DFT results

compound  space group  method  net magnetic moment [μB per atom]
MnVSe3  P21/m  TM  0.00